First-principles data

formula, symmetry, case, theory, frequency at 50% cumulative lattice thermal conductivity for 100 nm grains [1/cm], frequency at 90% cumulative lattice thermal conductivity for 100 nm grains [1/cm]
CrGeWO6, P42nm, T/K = 300, r2SCAN+U, 110, 296
Al5C3N, P63/mmc, T/K = 300, r2SCAN, 211, 421
Ac2NiO4, I4/mmm, at 300 K, r2SCAN+U, 82, 365
K2Co3V2O8(OH)2, C2/m, T/K = 300, r2SCAN+U, 64, 181
yttrium oxyselenide, P-3m1, T/K = 300, r2SCAN, 109, 171
Tb2O(SeO3)2, P42/ncm, T/K = 600, r2SCAN, 62, 487
YAg2ScO4, P-3m1, T/K = 300, r2SCAN, 113, 265
NaGe3P3, Pmc21, T/K = 600, r2SCAN, 67, 145